Simulation summary

* 4H-carborundum, interstitial H adjacent to P at the Si position, most stable geometry for each charge state: HSE06 (remark: the pair may not be bound; not checked against measurements) change in defect formation energy at -1.5% volumetric strain under hydrostatic deformation, charge state +2, Fermi level at the VBM -8 meV, change in defect formation energy at +1.5% volumetric strain under hydrostatic deformation, charge state +2, Fermi level at the VBM 6 meV, change in defect formation energy at -2% biaxial strain in the (001) plane for charge state +2, with the Fermi level at the VBM 111 meV, formation energy at -1% strain under [100] uniaxial stress relative to the unstrained crystal, charge state +2, energetically most favourable orientation, Fermi level at the valence band maximum 106 meV, formation energy at +1% strain under [100] uniaxial stress relative to the unstrained crystal, charge state +2, energetically most favourable orientation, Fermi level at the valence band maximum 49 meV
* monoclinic hafnium(IV) oxide, Ni at the Hf position, most stable geometry for each charge state: HSE06 (remark: the spin is unsure; the supercell may bias an open shell's anisotropy; not checked against measurements) change in defect formation energy at -1.5% volumetric strain under hydrostatic deformation, charge state 0 -26 meV, change in defect formation energy at +1.5% volumetric strain under hydrostatic deformation, charge state 0 32 meV, E<sub>form</sub>(ε<sub>biax</sub> = -2%) − E<sub>form</sub>(ε<sub>biax</sub> = 0), (001) plane, q = 0 -257 meV, E<sub>form</sub>(ε<sub>biax</sub> = +2%) − E<sub>form</sub>(ε<sub>biax</sub> = 0), (001) plane, q = 0 141 meV, formation energy relative to the unstrained crystal at -1% strain under [100] uniaxial stress, defect charge 0 2 meV, formation energy relative to the unstrained crystal at +1% strain under [100] uniaxial stress, defect charge 0 -2 meV